Relaxed structures from a DFT study of Bi on P's site at the P core of the 90° Shockley partial in InP (F-43m)

They can include metastable forms and reference structures, such as a clean host or a free molecule. Learned potentials proposed many of the starting structures, and made any amorphous part.

The defect in the dipole's cell (BiIn288P287, charge -2), relaxed in r2SCAN:
576
Lattice="20.4103 -20.5032 0.021 22.9027 20.5032 -0.0398 0 0 16.707" pbc="T T T"
P 11.409 -10.684 0.013
P 25.862 -10.66 0.006
In 21.086 -9.828 0.008
In 28.265 -9.828 0.004
P 21.126 -7.271 0.015
P 28.276 -7.287 0.019
In 30.674 -6.463 0.031
In 8.95 -6.369 0.009
In 16.328 -6.403 0.001
In 23.535 -6.405 0.016
P 16.474 -3.85 0.001
P 23.658 -3.853 0.025
P 30.703 -3.929 0.031
P 8.851 -3.813 0.01
In 18.921 -2.995 0.01
In 26.064 -2.969 0.014
P 19.34 -0.462 0.005
In 8.186 0.408 0.033
In 21.746 0.434 -0.005
P 29.313 2.948 0.029
P 22.069 2.982 0.009
P 14.999 3.103 -0.008
In 24.495 3.849 0.01
In 17.377 3.891 0.008
P 31.869 6.315 0.013
P 17.444 6.433 0.01
P 24.599 6.412 0.004
In 34.285 7.226 -0.023
In 19.834 7.276 0.002
In 27.021 7.261 0.007
P 12.646 9.792 -0.011
P 19.844 9.827 -0.004
P 27.052 9.826 -0.009
In 15.043 10.622 0.027
In 22.238 10.691 -0.014
In 29.471 10.682 -0.006
P 29.44 13.247 -0.026
In 17.389 14.026 -0.025
P 3.548 -0.439 0.058
P 26.364 -0.431 0.055
In 31.804 3.701 0.073
P 15.008 13.164 0.063
In 33.116 -3.25 0.159
In 14.533 0.592 0.206
Bi 33.741 -0.495 0.7
In 12.047 0.597 1.471
P 36.18 -0.615 1.79
P 12.747 -3.723 1.931
In 12.668 -6.302 2.028
In 40.899 0.449 2.022
P 11.419 3.039 2.022
In 6.755 3.899 2.033
In 9.065 7.285 2.038
P 20.854 16.637 2.032
In 23.237 17.509 2.033
P 22.886 20.057 2.036
P 17.627 -17.507 2.071
In 20.034 -16.647 2.083
P 19.914 -14.093 2.089
P 27.082 -14.059 2.072
In 15.016 -13.276 2.088
In 22.319 -13.239 2.093
P 15.029 -10.694 2.089
P 22.285 -10.684 2.095
P 29.449 -10.68 2.087
In 31.862 -9.897 2.098
In 10.21 -9.769 2.103
In 17.456 -9.832 2.095
In 24.684 -9.816 2.1
P 31.85 -7.366 2.101
P 17.506 -7.266 2.106
P 24.715 -7.265 2.103
P 10.228 -7.18 2.096
In 19.933 -6.413 2.105
In 27.118 -6.408 2.103
P 20.072 -3.855 2.119
P 27.209 -3.857 2.103
P 5.228 -3.814 2.094
In 36.535 -3.132 2.069
In 22.496 -2.978 2.112
In 29.61 -3.004 2.113
In 7.649 -2.913 2.136
In 15.273 -2.935 2.067
P 29.873 -0.451 2.094
P 15.89 -0.448 2.126
P 22.817 -0.431 2.132
In 4.794 0.434 2.124
In 18.264 0.415 2.122
In 25.225 0.464 2.117
P 4.392 2.978 2.066
P 18.504 2.97 2.095
P 25.677 3 2.114
In 35.516 3.699 2.069
In 20.899 3.844 2.102
In 28.144 3.835 2.118
In 13.784 3.939 2.057
P 35.495 6.308 2.057
P 21.006 6.403 2.092
P 28.227 6.407 2.104
P 13.839 6.472 2.089
In 30.668 7.228 2.1
In 16.247 7.252 2.097
In 23.407 7.275 2.091
P 16.251 9.794 2.107
P 23.438 9.836 2.077
P 30.702 9.817 2.08
In 18.638 10.656 2.086
In 25.847 10.699 2.075
P 18.592 13.206 2.07
P 25.814 13.261 2.059
In 20.975 14.083 2.059
In 28.229 14.129 2.063
In 34.237 -6.543 2.207
P 34.179 -4.012 2.329
P 7.245 -0.374 2.252
P 32.978 2.921 2.253
In 32.133 0.503 2.807
P 12.312 -0.422 3.859
In 37.189 0.434 3.945
P 39.651 -0.436 4.05
In 11.641 -2.886 4.091
In 1.161 0.438 4.143
P 14.918 2.967 4.131
P 36.863 2.973 4.126
P 7.872 3.107 4.144
In 39.292 3.844 4.112
In 10.263 3.942 4.12
P 10.255 6.482 4.129
In 34.303 7.237 4.15
P 22.182 13.23 4.146
P 29.509 13.319 4.146
In 24.581 14.092 4.145
P 24.452 16.647 4.125
In 19.655 17.521 4.108
P 21.232 -17.516 4.17
In 23.63 -16.656 4.179
P 16.278 -14.099 4.169
P 23.509 -14.103 4.181
In 18.697 -13.245 4.174
In 25.903 -13.245 4.178
P 11.416 -10.676 4.186
P 18.675 -10.686 4.179
P 25.855 -10.696 4.185
In 28.253 -9.864 4.18
In 13.829 -9.771 4.168
In 21.089 -9.831 4.183
P 21.134 -7.275 4.188
P 28.247 -7.326 4.19
P 13.854 -7.186 4.152
In 30.662 -6.584 4.19
In 16.304 -6.371 4.19
In 23.541 -6.403 4.19
In 9.029 -6.237 4.186
P 30.616 -4.064 4.182
P 23.668 -3.851 4.196
P 37.727 -3.922 4.165
P 16.415 -3.809 4.204
P 9.066 -3.631 4.195
In 3.949 -2.988 4.173
In 18.882 -2.976 4.204
In 26.075 -2.987 4.192
P 3.56 -0.445 4.17
P 26.352 -0.435 4.213
In 14.708 0.395 4.204
In 21.71 0.441 4.246
In 28.74 0.411 4.161
P 29.333 2.945 4.228
P 22.067 2.988 4.198
In 17.311 3.816 4.175
In 24.486 3.869 4.195
P 17.412 6.373 4.182
P 24.606 6.432 4.184
P 31.86 6.395 4.236
In 19.806 7.24 4.179
In 12.654 7.286 4.178
In 27.027 7.295 4.182
P 12.643 9.822 4.184
P 19.833 9.796 4.168
P 27.075 9.864 4.165
In 15.057 10.597 4.203
In 22.226 10.672 4.166
In 29.499 10.736 4.158
P 15.044 13.129 4.239
In 17.406 14.033 4.168
P 19.297 -0.441 4.274
In 31.82 3.823 4.33
In 32.916 -3.13 4.399
In 8.366 0.591 4.381
P 32.181 -0.653 5.167
In 10.846 0.591 5.658
P 30.133 -0.627 6.057
P 36.181 -0.493 6.05
In 40.868 0.437 6.135
P 17.611 -17.515 6.244
In 36.519 -3.044 6.219
P 11.428 3.039 6.184
In 13.819 3.856 6.234
P 35.557 6.41 6.239
In 9.068 7.285 6.231
P 18.61 13.184 6.243
P 25.805 13.246 6.235
In 20.983 14.089 6.232
In 28.218 14.108 6.229
P 20.86 16.646 6.197
In 23.241 17.522 6.21
P 22.892 20.075 6.188
In 20.023 -16.657 6.257
P 19.906 -14.099 6.265
P 27.084 -14.06 6.281
In 15.071 -13.222 6.259
In 22.314 -13.246 6.27
P 15.052 -10.654 6.252
P 22.28 -10.689 6.274
P 29.452 -10.673 6.273
In 31.858 -9.869 6.296
In 10.214 -9.764 6.273
In 17.479 -9.815 6.266
In 24.679 -9.822 6.27
P 17.527 -7.256 6.264
P 24.708 -7.272 6.28
P 31.847 -7.332 6.305
P 10.228 -7.176 6.273
In 34.245 -6.535 6.326
In 19.953 -6.406 6.277
In 27.114 -6.441 6.285
In 12.668 -6.302 6.264
P 20.098 -3.852 6.278
P 27.183 -3.891 6.293
P 5.208 -3.842 6.253
P 12.735 -3.719 6.274
In 29.583 -3.129 6.277
In 22.524 -2.978 6.293
In 7.617 -2.92 6.261
In 15.239 -2.917 6.316
P 7.001 -0.432 6.314
P 22.903 -0.436 6.309
In 4.637 0.43 6.292
In 18.087 0.428 6.35
In 25.304 0.466 6.327
P 4.383 2.987 6.255
P 18.475 2.969 6.276
P 25.671 3.01 6.29
In 20.881 3.839 6.281
In 35.646 3.846 6.25
In 6.756 3.894 6.26
In 28.117 3.859 6.283
P 13.833 6.411 6.251
P 20.996 6.4 6.272
P 28.221 6.426 6.275
In 16.235 7.224 6.271
In 23.399 7.27 6.27
In 30.645 7.296 6.299
P 16.255 9.767 6.281
P 23.433 9.83 6.257
P 30.692 9.865 6.262
In 18.642 10.636 6.258
In 25.843 10.687 6.255
P 34.204 -3.992 6.385
P 15.63 -0.38 6.438
P 33.226 2.953 6.382
In 33.891 0.469 6.699
P 10.575 -0.436 8.032
In 37.381 0.393 8.112
P 39.775 -0.454 8.249
P 21.224 -17.517 8.349
In 13.841 -9.799 8.348
P 13.893 -7.229 8.329
P 37.724 -3.94 8.286
In 11.268 -2.903 8.264
P 26.603 -0.426 8.319
In 1.137 0.433 8.347
In 29.088 0.428 8.313
P 36.887 2.931 8.315
P 7.93 2.985 8.326
P 29.382 2.981 8.336
P 14.996 3.104 8.348
In 10.29 3.899 8.283
In 39.294 3.85 8.304
P 10.252 6.445 8.312
In 12.653 7.255 8.337
In 34.302 7.254 8.331
P 27.05 9.83 8.349
In 22.239 10.693 8.344
P 22.191 13.25 8.326
P 29.437 13.259 8.331
In 17.401 14.017 8.319
In 24.593 14.107 8.324
P 24.468 16.662 8.302
In 19.66 17.492 8.286
In 23.618 -16.651 8.359
P 16.283 -14.09 8.35
P 23.514 -14.092 8.359
In 18.701 -13.236 8.356
In 25.897 -13.192 8.353
P 11.415 -10.663 8.366
P 18.678 -10.675 8.359
P 25.877 -10.645 8.36
In 21.094 -9.82 8.363
In 28.281 -9.804 8.359
P 21.141 -7.261 8.369
P 28.31 -7.254 8.375
In 8.95 -6.364 8.365
In 16.334 -6.397 8.358
In 23.554 -6.392 8.374
In 30.716 -6.422 8.393
P 30.788 -3.862 8.392
P 8.851 -3.81 8.366
P 16.481 -3.844 8.359
P 23.7 -3.834 8.38
In 3.974 -2.976 8.351
In 18.928 -2.989 8.375
In 26.116 -2.959 8.394
P 19.349 -0.455 8.375
P 3.557 -0.437 8.416
In 8.188 0.41 8.388
In 21.757 0.438 8.389
P 22.065 2.988 8.372
In 31.861 3.797 8.414
In 17.373 3.894 8.367
In 24.487 3.862 8.383
P 17.443 6.434 8.365
P 24.594 6.421 8.365
P 31.874 6.381 8.363
In 19.831 7.28 8.361
In 27.017 7.264 8.372
P 12.644 9.795 8.353
P 19.845 9.829 8.355
In 15.051 10.597 8.361
In 29.465 10.698 8.355
P 15.027 13.135 8.381
In 33.209 -3.114 8.547
In 14.526 0.595 8.567
P 34.016 -0.649 9.047
In 12.043 0.598 9.829
P 36.035 -0.655 10.018
P 12.749 -3.719 10.286
P 17.629 -17.507 10.423
In 20.036 -16.644 10.438
P 19.917 -14.089 10.442
P 27.083 -14.054 10.427
In 15.031 -13.263 10.44
In 22.323 -13.233 10.446
P 15.04 -10.682 10.442
P 22.294 -10.676 10.448
P 29.445 -10.673 10.445
In 17.466 -9.822 10.45
In 12.671 -6.297 10.383
In 36.549 -3.164 10.39
In 15.274 -2.931 10.423
P 30.09 -0.444 10.441
In 25.426 0.434 10.446
In 40.874 0.448 10.36
P 4.393 2.981 10.422
P 11.417 3.041 10.376
In 35.542 3.727 10.396
In 6.755 3.904 10.388
In 13.78 3.941 10.412
P 35.515 6.329 10.403
P 28.243 6.386 10.445
P 13.838 6.473 10.444
In 9.064 7.291 10.393
P 23.437 9.839 10.437
P 30.702 9.833 10.435
In 18.635 10.66 10.441
In 25.847 10.699 10.436
P 18.589 13.211 10.426
P 25.814 13.261 10.418
In 20.973 14.085 10.413
In 28.228 14.131 10.425
P 20.848 16.64 10.385
In 23.232 17.512 10.386
P 22.867 20.059 10.381
In 31.852 -9.88 10.458
In 10.212 -9.761 10.461
In 24.694 -9.804 10.454
P 17.521 -7.255 10.459
P 24.737 -7.251 10.457
P 31.834 -7.347 10.477
P 10.23 -7.174 10.451
In 34.245 -6.608 10.513
In 19.95 -6.402 10.46
In 27.14 -6.386 10.464
P 5.228 -3.813 10.453
P 20.105 -3.843 10.471
P 27.273 -3.834 10.471
In 22.536 -2.964 10.47
In 29.689 -2.983 10.508
In 7.649 -2.912 10.492
P 15.889 -0.444 10.482
P 22.958 -0.425 10.459
In 4.799 0.436 10.481
In 18.26 0.422 10.483
P 33.043 2.935 10.519
P 18.502 2.977 10.454
P 25.713 2.991 10.45
In 28.179 3.804 10.473
In 20.896 3.853 10.463
P 21.003 6.41 10.451
In 30.67 7.249 10.465
In 16.247 7.252 10.451
In 23.405 7.279 10.454
P 16.25 9.792 10.455
P 34.235 -4.096 10.608
P 7.249 -0.373 10.608
In 32.522 0.425 10.772
P 12.309 -0.421 12.215
In 37.107 0.395 12.287
In 11.64 -2.886 12.445
P 39.605 -0.439 12.369
P 21.23 -17.515 12.525
In 23.629 -16.653 12.534
P 16.275 -14.11 12.522
P 23.511 -14.099 12.534
In 18.693 -13.249 12.528
In 25.905 -13.235 12.533
P 11.422 -10.675 12.538
P 18.679 -10.687 12.532
P 25.863 -10.684 12.539
In 13.833 -9.767 12.52
In 21.094 -9.827 12.536
In 28.26 -9.838 12.538
P 21.149 -7.27 12.54
P 13.859 -7.182 12.504
In 16.31 -6.367 12.541
In 23.557 -6.391 12.545
In 9.029 -6.239 12.543
P 37.709 -3.905 12.522
P 23.712 -3.839 12.548
In 3.942 -2.987 12.528
In 18.894 -2.97 12.547
P 3.552 -0.444 12.519
In 1.151 0.438 12.488
P 14.917 2.97 12.484
P 22.086 2.984 12.54
P 36.842 2.951 12.466
P 7.872 3.107 12.498
In 17.308 3.825 12.532
In 24.512 3.85 12.541
In 39.274 3.826 12.463
In 10.261 3.943 12.475
P 17.408 6.382 12.541
P 24.616 6.417 12.531
P 10.254 6.482 12.482
In 19.802 7.247 12.537
In 34.308 7.237 12.499
In 12.652 7.29 12.531
In 27.04 7.275 12.528
P 12.641 9.824 12.534
P 19.827 9.803 12.526
P 27.08 9.849 12.516
In 22.222 10.676 12.523
In 29.501 10.73 12.521
P 22.176 13.234 12.504
P 29.509 13.314 12.504
In 17.392 14.046 12.517
In 24.576 14.093 12.501
P 24.445 16.649 12.48
In 19.642 17.523 12.459
P 28.263 -7.3 12.552
In 30.661 -6.481 12.566
P 30.71 -3.967 12.596
P 16.425 -3.804 12.553
P 9.065 -3.633 12.55
In 26.129 -2.959 12.568
P 19.338 -0.438 12.606
P 26.548 -0.427 12.553
In 14.703 0.398 12.558
In 21.768 0.432 12.553
P 29.375 2.945 12.573
In 31.845 3.786 12.623
P 31.878 6.372 12.562
In 15.058 10.592 12.554
P 15.039 13.119 12.577
In 33.097 -3.1 12.654
In 29.043 0.359 12.669
In 8.366 0.592 12.738
P 32.567 -0.695 12.962
In 10.844 0.592 14.015
P 36.272 -0.486 14.487
In 40.841 0.432 14.467
P 11.429 3.04 14.537
P 22.874 20.075 14.527
P 17.595 -17.518 14.597
In 20.011 -16.661 14.609
P 19.903 -14.102 14.619
P 27.081 -14.063 14.633
In 15.069 -13.223 14.611
In 22.311 -13.246 14.623
P 15.052 -10.655 14.604
P 22.281 -10.688 14.627
P 29.447 -10.678 14.625
In 31.85 -9.865 14.644
In 10.214 -9.773 14.627
In 17.478 -9.816 14.617
In 24.681 -9.813 14.623
P 17.527 -7.258 14.615
P 24.718 -7.262 14.636
P 10.229 -7.184 14.627
In 19.953 -6.407 14.625
In 27.121 -6.398 14.64
In 12.668 -6.305 14.617
P 20.098 -3.855 14.622
P 5.205 -3.845 14.606
P 12.736 -3.721 14.626
In 22.525 -2.981 14.628
In 36.503 -3.044 14.602
In 7.614 -2.922 14.614
P 22.92 -0.442 14.63
In 4.632 0.428 14.643
In 25.339 0.44 14.615
In 33.9 0.505 14.629
P 4.381 2.985 14.608
P 18.481 2.969 14.623
P 25.694 2.993 14.633
In 20.89 3.833 14.621
In 28.149 3.842 14.637
In 35.63 3.843 14.602
In 6.754 3.892 14.613
In 13.819 3.858 14.588
P 13.833 6.412 14.601
P 21 6.395 14.62
P 28.23 6.413 14.624
P 35.559 6.409 14.59
In 16.231 7.238 14.631
In 9.065 7.283 14.582
In 23.406 7.261 14.616
In 30.664 7.253 14.643
P 16.244 9.783 14.648
P 23.434 9.823 14.607
P 30.7 9.834 14.613
In 18.633 10.647 14.613
In 25.845 10.679 14.602
P 18.593 13.197 14.598
P 25.804 13.241 14.586
In 20.97 14.094 14.587
In 28.217 14.104 14.584
P 20.842 16.652 14.554
In 23.227 17.524 14.562
P 31.838 -7.335 14.653
In 34.244 -6.559 14.676
P 34.21 -4.042 14.726
P 27.243 -3.856 14.66
In 15.241 -2.917 14.663
In 29.623 -2.901 14.651
P 6.997 -0.434 14.667
In 18.102 0.425 14.678
P 33.203 2.983 14.694
P 30.202 -0.455 14.759
P 15.641 -0.38 14.782
P 10.574 -0.438 16.387
In 37.437 0.416 16.54
In 11.269 -2.906 16.615
P 39.821 -0.449 16.615
In 28.802 0.39 16.632
In 10.291 3.897 16.637
P 24.463 16.661 16.65
P 21.216 -17.522 16.699
In 23.611 -16.659 16.711
P 16.278 -14.09 16.706
P 23.507 -14.101 16.711
In 18.696 -13.241 16.711
In 25.889 -13.204 16.706
P 18.671 -10.68 16.712
In 13.833 -9.811 16.7
P 13.887 -7.239 16.681
P 37.708 -3.934 16.671
In 3.969 -2.977 16.701
In 1.125 0.428 16.691
P 36.868 2.94 16.683
P 7.931 2.983 16.678
In 39.277 3.851 16.664
P 10.253 6.443 16.663
In 12.655 7.253 16.688
P 22.187 13.248 16.675
In 24.589 14.105 16.672
In 19.647 17.496 16.653
